Calculations on Ti_In in rhombohedral ZnInGaO₄ (indium gallium zinc oxide) (R3m) (modeled as ordered, q = +1 defects at 1E20/cm³, no phonon scattering by electrons or holes) with PBEsol (partly with r2SCAN force constants) + T-matrix and Boltzmann transport (remark: the same calculation in r2SCAN missed its lab check on dopants that give free carriers; the defect's scattering is probably a little low; the real, disordered material conducts heat much less well) yield a κph(300 K) along c of 15.4 W/(m K).
With HSE06 (partly with r2SCAN force constants) + T-matrix and Boltzmann transport, we obtain for C_N in β-silicon nitride (2c site of nitrogen (threefold axis), +1 charge state, off-site relaxed C, no scattering by free carriers, direction average) (remark: the same calculation in r2SCAN missed its lab check on dopants that give free carriers; the defect's scattering is probably a little low; this method makes the pure crystal's conductivity far too high) a 300 K lattice thermal conductivity at a defect density of 1E17 cm-3 of 204 W/(m K), a lattice component of the thermal conductivity at 300 K with 1 × 10¹⁸ defects per cm³ of 203 W/(m K), a lattice heat conductivity for 1 × 10¹⁹ defects per cubic centimeter at 300 K of 192 W/(m K), a lattice thermal conductivity at 300 K for a defect concentration of 1 × 10²⁰ cm⁻³ of 140 W/(m K) and a lattice part of the thermal conductivity at 300 K with 1 × 10²¹ defects per cm³ of 68.0 W/(m K).